DFT results

MS1 gives SrCaSTe in R3m a me* of 0.41 m₀.
PBEsol+SOC predicts that Y6O6TeS2 in P-31m has a me* of 0.53 m₀.